Calculated properties

At the PBEsol level, a (001)-oriented tetragonal Cu2Ni surface in I4/mmm, tetragonal (10.6 Å slab) shows a calculated Eg of 0.0 eV.
At the PBEsol level, a (11-20)-oriented rhombohedral Tl2ClBr surface in R-3m, rhombohedral (4.5 Å slab) shows a calculated Eg of 3.6 eV.